Task: estimate the GGA-PBEsol result for MgPd2Ga (space group P4/mmm).
Answer: lowest optical phonon frequency at Γ (imaginary shown as negative) 117.4 cm⁻¹